Calculated properties

Y$_3$GaSe$_2$ (Immm), (010) facet, t$_{film}$ = 14.4 Å by r2SCAN+rVV10 -> computed VBM–CBM gap 0.00 eV
chalcopyrite MgSiAs2 (I-42d), Pt substituting for Si, 1 in 16 by PBEsol (remark: doubtful: the moment doesn't fit the electron count, so bands are partly filled on this k-mesh) -> net μ$_{spin}$ per cell 1.499 Bohr magnetons, largest local spin magnetic moment μ$_{spin}$ 0.283 Bohr magnetons